{"formula": "Ba2Mn2Sb2O", "sg": "P63/mmc", "xc": "r²SCAN", "net magnetic moment μ [μB/atom]": 0.00}